Calculated properties

When a Sc₅Si₃ contact to silicon(111) is calculated with r2SCAN, the interface energy is 0.64 J/m².